Simulation summary

diamond cubic Si [Fd-3m, #227], point defect Nb_i, charge 0, spin 1/2, about C3v symmetry, nucleus: Si with 4 Si at 2.31 to 2.35 Å, 4.84 Å from the atom with the most spin
functional: r²SCAN on HSE06 geometries
remark: sensitive to the k-mesh; the isotropic part lacks core polarization
Fermi-contact hyperfine coupling a for silicon-29: -52.1 MHz
²⁹Si dipolar hyperfine coupling T (A∥ = a_iso + 2T): -4.95 MHz

β-Si3N4, point defect C_N, charge 0, spin 1/2, on the N site with 3 Si at a mean 1.73 Å, about C3h symmetry, nucleus: Si with 4 N at 1.73 to 1.74 Å, 3.38 Å from the atom with the most spin, mean of 6 alike
functional: PBEsol on HSE06 geometries
remark: the isotropic part lacks core polarization
Fermi-contact hyperfine coupling a for silicon-29: 1.85 MHz
²⁹Si dipolar hyperfine coupling T (A∥ = a_iso + 2T): -0.53 MHz

4H-SiC, V_Si-F_C pair, 4H polytype, charge +1, spin 1, on the hexagonal site of Si and the quasi-cubic site of C, about Cs symmetry, nucleus: Si with 4 C at 1.82 to 1.90 Å, 1.82 Å from the atom with the most spin
functional: PBEsol on HSE06 geometries
remark: the isotropic part lacks core polarization
Fermi-contact hyperfine coupling a for silicon-29: 8.61 MHz
²⁹Si dipolar hyperfine coupling T (A∥ = a_iso + 2T): -0.55 MHz

alpha-quartz SiO2, N_O-Ga_Si pair, charge 0, spin 1, about C1 symmetry, nucleus: Si with 3 O at 1.59 Å and 1 N at 1.77 Å, 1.77 Å from the atom with the most spin
functional: PBEsol on HSE06 geometries
remark: the isotropic part lacks core polarization
Fermi-contact hyperfine coupling a for silicon-29: 26.0 MHz
²⁹Si dipolar hyperfine coupling T (A∥ = a_iso + 2T): -0.74 MHz